First-principles data

r²SCAN gives tetragonal CaCuSnS2 in P4/nmm a density of 4.34 g/cm³, an energy above competing phases of 365 meV/atom, a cohesive energy of 3.84 eV/atom and a states at Fermi level of 0.44 per eV per atom. r²SCAN gives orthorhombic CoAlB in Pmmm an energy of formation of -0.2 eV/atom. r²SCAN gives monoclinic GeNbO4 in P2_1/c an energy of formation of -2.3 eV/atom. r²SCAN gives triclinic FeCuC in P-1 a net moment of 0.9 μB/atom. r²SCAN predicts that tetragonal TiPd5Se in P4/mmm has a volume of 16 Å³/atom. r2SCAN+rVV10 gives the (10-1) surface of Zr2P4O11F6 in P21/m (remark: perhaps lowered by a distortion) a surface energy of 0.1 J/m2. r2SCAN+rVV10 predicts that CdTe in Pbca has an energy of formation of -0.5 eV/atom. In experiments on CdTe (F-43m), the formation enthalpy is -102 kJ/mol (293 K). r²SCAN predicts that NaBa3Sc2InAs2O5 in I-4m2 has an energy of formation of -2.5 eV/atom. r2SCAN+U predicts that monoclinic Fe11O16 in Cc (remark: not an altermagnet) has a spin polarisation of a current along its best direction of 0.00 %, a largest altermagnetic splitting of 0.00 eV and a mean altermagnetic splitting of 0.000 eV. r²SCAN predicts that orthorhombic Zr3N in Pnma has a computed band gap of 0.0 eV. PBEsol gives orthorhombic SrLa3Ni2N4 in Amm2 a volume of 17 Å³/atom. r²SCAN gives RbBaLuIrO6 in F-43m a shear modulus of 88.3 GPa and a Young's modulus of 221 GPa.